Within harmonic transition-state theory on RPBE//rev-vdW-DF2, the reaction Ru(acac)2(CO)2* + H* → Ru(acac)(CO)2* + Hacac* on Ru(10-11) (Hacac: acetylacetone (enol), acac: acetylacetonate) (remark: the path may rise further; the barrier may be far too high, as the path may not begin at the reactant's lowest pose; only an estimate, as no saddle converged) is found to have a log₁₀(k1/s⁻¹), forward step, per site with θ = 1 for each adsorbed reactant, T = 200 °C of -2.6, a log₁₀(k1/s⁻¹), forward step, per site with θ = 1 for each adsorbed reactant, T = 300 °C of 0.3, a log₁₀(k1/s⁻¹), forward step, per site with θ = 1 for each adsorbed reactant, T = 400 °C of 2.3 and a 300 °C reverse rate constant per site at unit coverages, log10(k/s⁻¹) of -7.0.
the reaction Mo(cyclo[CCHCHCHCH])* → Mo* + cyclo[CCHCHCHCH]* on Si-terminated hexagonal MoSi2(10-11) was studied in harmonic transition-state theory on optB88-vdW//rev-vdW-DF2 (remark: the same calculation in rev-vdW-DF2 missed its lab check on barriers; DFT didn't follow the whole path), where its log10 of the forward rate constant in s⁻¹ at 200 °C equals -7.7, its log10 of the forward rate constant in s⁻¹ at 300 °C equals -3.9, its log10 of the forward rate constant in s⁻¹ at 400 °C equals -1.3 and its 300 °C reverse rate constant per site at unit coverages, log10(k/s⁻¹) equals 7.5.
the reaction Ir(cod)(Cp)* → Ir(cyclo[CCH2CH2CHCHCH2CH2CH])(Cp)* + H* on Ir(211) precovered with 7.7 CO per nm² (1.82 nm² cell, cod: 1,5-cyclooctadiene) was studied in harmonic transition-state theory on optB88-vdW//rev-vdW-DF2 (remark: the same calculation in rev-vdW-DF2 missed its lab check on clean surfaces' barriers; may be too fast, as any rise to the separated fragments isn't counted), where its log10 of the forward rate constant in s⁻¹ at 200 °C equals 7.0, its log10 of the forward rate constant in s⁻¹ at 300 °C equals 8.1 and its log10 of the forward rate constant in s⁻¹ at 400 °C equals 8.8.
the reaction SiFI2* → SiFI* + I* on Si-terminated Mo5Si3(110) was studied in harmonic transition-state theory on RPBE//rev-vdW-DF2 (remark: further bonds break past the saddle), where its log10 of the forward rate constant in s⁻¹ at 200 °C equals 12.3, its log10 of the forward rate constant in s⁻¹ at 300 °C equals 12.4, its log10 of the forward rate constant in s⁻¹ at 400 °C equals 12.4 and its 300 °C reverse rate constant per site at unit coverages, log10(k/s⁻¹) equals 1.0.
Within harmonic transition-state theory on rev-vdW-DF2, the transfer of one hydrogen atom from SiH2I2* to the surface, leaving SiHI2*, on Ni/Si-terminated NiSi(111) at an initial coverage of 7.8 Ni* per nm² (surface cell area 1.16 nm²) (remark: this method missed its lab check on clean surfaces' barriers; the surface itself rearranges; an adsorbate has partly split; an adsorbed state may be short-lived; it may split as it lands; the path may rise further; only an estimate, as no saddle converged; further bonds break past the saddle) is found to have a log10 of the forward rate constant in s⁻¹ at 200 °C of 10.9, a log10 of the forward rate constant in s⁻¹ at 300 °C of 11.3 and a log10 of the forward rate constant in s⁻¹ at 400 °C of 11.6.
Within harmonic transition-state theory on optB88-vdW//rev-vdW-DF2, the reaction RhO(MeCp)* → RhO* + (MeCp)* on Rh(100) (remark: the same calculation in rev-vdW-DF2 missed its lab check on barriers; a bond is so stretched that an adsorbate may be little more than its pieces) is found to have a log10 of the forward rate constant in s⁻¹ at 200 °C of 6.1, a log10 of the forward rate constant in s⁻¹ at 300 °C of 7.2 and a log10 of the forward rate constant in s⁻¹ at 400 °C of 8.0.
Within harmonic transition-state theory on r2SCAN+rVV10//rev-vdW-DF2, the reaction AlH(CH3)2* → Al(CH3)2* + H* on Al-terminated θ-CuAl2(001) precovered with 2.2 hfac per nm² (1.83 nm² cell, hfac: hexafluoroacetylacetonate) (remark: the same calculation in rev-vdW-DF2 missed its lab check on clean surfaces' barriers; the layer rearranges into a lower form than its reference; the layer has a lower arrangement that the search missed; counts from the reactant's rearranged layer; the search may have missed a lower arrangement of the layer) is found to have a log10 of the forward rate constant in s⁻¹ at 200 °C of 7.3, a log10 of the forward rate constant in s⁻¹ at 300 °C of 8.4, a log10 of the forward rate constant in s⁻¹ at 400 °C of 9.1 and a 300 °C reverse rate constant per site at unit coverages, log10(k/s⁻¹) of 9.1.
Within harmonic transition-state theory on r2SCAN+rVV10//rev-vdW-DF2, SiH(CH3)3* dissociation to Si(CH3)3* + H* on CH3/Mo(110) with 7.1 CH3 species/nm² (surface cell area 1.12 nm²) (remark: the same calculation in rev-vdW-DF2 missed its lab check on clean surfaces' barriers; may be too fast, as any rise to the separated fragments isn't counted) is found to have a log10 of the forward rate constant in s⁻¹ at 200 °C of 7.1, a log10 of the forward rate constant in s⁻¹ at 300 °C of 7.8 and a log10 of the forward rate constant in s⁻¹ at 400 °C of 8.2.
Within harmonic transition-state theory on RPBE//rev-vdW-DF2, the reaction Hf(N(CH3)2)Cp(NH)* → Hf(HN(CH3)2)CpN* on Hf/N-terminated HfN(100) is found to have a log10 of the forward rate constant in s⁻¹ at 200 °C of -11.3, a log10 of the forward rate constant in s⁻¹ at 300 °C of -6.9, a log10 of the forward rate constant in s⁻¹ at 400 °C of -3.9 and a log10(k_rev/s⁻¹) at 300 °C of 8.2.
Within harmonic transition-state theory on optB88-vdW//rev-vdW-DF2, the reaction CH3C(CH2)CH2* → CH3C(CH)CH2* + H* on Al/Cu-terminated η2-CuAl(001) (axes b < c < a) (remark: the same calculation in rev-vdW-DF2 missed its lab check on barriers) is found to have a log10 of the forward rate constant in s⁻¹ at 200 °C of 1.4, a log10 of the forward rate constant in s⁻¹ at 300 °C of 3.5, a log10 of the forward rate constant in s⁻¹ at 400 °C of 4.9 and a 300 °C reverse rate constant per site at unit coverages, log10(k/s⁻¹) of 5.1.
cyclo[C(CH2CH3)(SiH2)CHCHCHCH]* + * → cyclo[C(CH2CH3)(SiH)CHCHCHCH]* + H* on CoSi2(110) (Co/Si-terminated) was studied in harmonic transition-state theory on r2SCAN+rVV10//rev-vdW-DF2 (remark: the same calculation in rev-vdW-DF2 missed its lab check on barriers; no saddle was found on the path), where its log10 of the forward rate constant in s⁻¹ at 200 °C equals 12.7, its log10 of the forward rate constant in s⁻¹ at 300 °C equals 12.9, its log10 of the forward rate constant in s⁻¹ at 400 °C equals 13.1 and its 300 °C reverse rate constant per site at unit coverages, log10(k/s⁻¹) equals 12.8.
Within harmonic transition-state theory on RPBE//rev-vdW-DF2, the reaction Ta(cyclo[CCHCHCHCH])(Cp)* → Ta(Cp)* + cyclo[CCHCHCHCH]* on N-terminated ε-TaN(10-11) (remark: an adsorbate's ring lies on the surface, and has nearly left its metal; a much lower path may exist) is found to have a log10 of the forward rate constant in s⁻¹ at 200 °C of -0.4, a log10 of the forward rate constant in s⁻¹ at 300 °C of 2.1 and a log10 of the forward rate constant in s⁻¹ at 400 °C of 3.9.
Within harmonic transition-state theory on rev-vdW-DF2, Cl loss from WCl6* to form WCl5* and Cl* on the Si-terminated (112) facet of tetragonal-phase WSi2 already carrying 14.5 Si adatoms per nm² (surface cell area 1.24 nm²) (remark: this method missed its lab check on clean surfaces' barriers; the layer rearranges into a lower form than its reference; an adsorbed state may be short-lived; the search may have missed a lower arrangement of the layer) is found to have a log10 of the forward rate constant in s⁻¹ at 200 °C of 11.7, a log10 of the forward rate constant in s⁻¹ at 300 °C of 11.9 and a log10 of the forward rate constant in s⁻¹ at 400 °C of 12.0.
N(CH3)2 elimination from Al(N(CH3)2)3* to Al(N(CH3)2)2* + N(CH3)2* on Al-terminated RuAl(100) with an Ru precoverage of 22.3 per nm² (surface cell area 1.61 nm²) was studied in harmonic transition-state theory on RPBE//rev-vdW-DF2 (remark: the program warned about an electronic state; the search may have missed a lower arrangement of the layer; may be too fast, as any rise to the separated fragments isn't counted), where its log10 of the forward rate constant in s⁻¹ at 200 °C equals 6.8, its log10 of the forward rate constant in s⁻¹ at 300 °C equals 7.9, its log10 of the forward rate constant in s⁻¹ at 400 °C equals 8.7 and its reactive sticking coefficient at 300 °C (log10) equals 0.0.
acac(ads) + N2H4(ads) → Hacac(ads) + NH2NH(ads) on Pt(111) (Hacac: acetylacetone (enol), acac: acetylacetonate) was studied in harmonic transition-state theory on rev-vdW-DF2 (remark: this method missed its lab check on barriers; a lower minimum lies just before the saddle), where its log₁₀(k1/s⁻¹), forward step, per site with θ = 1 for each adsorbed reactant, T = 200 °C equals 11.5, its log₁₀(k1/s⁻¹), forward step, per site with θ = 1 for each adsorbed reactant, T = 300 °C equals 11.5 and its log₁₀(k1/s⁻¹), forward step, per site with θ = 1 for each adsorbed reactant, T = 400 °C equals 11.5.
the reaction CH3N(CH2)CH2CH2N(CH3)CH3* → CH3N(CH)CH2CH2N(CH3)CH3* + H* on Al-terminated Ni2Al3(10-11) was studied in harmonic transition-state theory on optB88-vdW//rev-vdW-DF2 (remark: the same calculation in rev-vdW-DF2 missed its lab check on barriers; the barrier may be too low, as DFT didn't follow the whole path), where its log10 of the forward rate constant in s⁻¹ at 200 °C equals 2.7, its log10 of the forward rate constant in s⁻¹ at 300 °C equals 4.8, its log10 of the forward rate constant in s⁻¹ at 400 °C equals 6.2 and its 300 °C reverse rate constant per site at unit coverages, log10(k/s⁻¹) equals 3.8.
the ZrI2* → ZrI* + I* step on Al-terminated D0₂₃-ZrAl3(110) was studied in harmonic transition-state theory on rev-vdW-DF2 (remark: this method missed its lab check on barriers), where its log10 of the forward rate constant in s⁻¹ at 200 °C equals 5.5, its log10 of the forward rate constant in s⁻¹ at 300 °C equals 6.6, its log10 of the forward rate constant in s⁻¹ at 400 °C equals 7.4 and its 300 °C reverse rate constant per site at unit coverages, log10(k/s⁻¹) equals 7.8.
Within harmonic transition-state theory on RPBE//rev-vdW-DF2, the reaction NiCp(NO)* → Ni(Cp)* + NO* on Ni-terminated δ-Ni2Si(100) (axes b < a < c) precovered with 3.8 Cl per nm² (1.05 nm² cell) (remark: the layer rearranges into a higher form than its reference, and a lower one may exist; an adsorbate's ring lies on the surface, and has nearly left its metal; may be too fast, as any rise to the separated fragments isn't counted) is found to have a log10 of the forward rate constant in s⁻¹ at 200 °C of 9.1, a log10 of the forward rate constant in s⁻¹ at 300 °C of 9.9 and a log10 of the forward rate constant in s⁻¹ at 400 °C of 10.4.
the dissociation of adsorbed Rh(C2H4)2 into adsorbed Rh(C2H4) and C2H4 on mixed Al/Rh-terminated RhAl(110) precovered with 11.9 aluminum atoms per nm² (surface cell area 1.01 nm²) was studied in harmonic transition-state theory on r2SCAN+rVV10//rev-vdW-DF2 (remark: the same calculation in rev-vdW-DF2 missed its lab check on clean surfaces' barriers), where its log10 of the forward rate constant in s⁻¹ at 200 °C equals 12.3, its log10 of the forward rate constant in s⁻¹ at 300 °C equals 12.2, its log10 of the forward rate constant in s⁻¹ at 400 °C equals 12.1 and its 300 °C reverse rate constant per site at unit coverages, log10(k/s⁻¹) equals 0.7.
Within harmonic transition-state theory on RPBE//rev-vdW-DF2, H atom transfer from adsorbed CH2CH to the Al-terminated NiAl(100) surface, leaving C2H2* is found to have a log10 of the forward rate constant in s⁻¹ at 200 °C of 7.4, a log10 of the forward rate constant in s⁻¹ at 300 °C of 8.4, a log10 of the forward rate constant in s⁻¹ at 400 °C of 9.1 and a 300 °C reverse rate constant per site at unit coverages, log10(k/s⁻¹) of 5.2.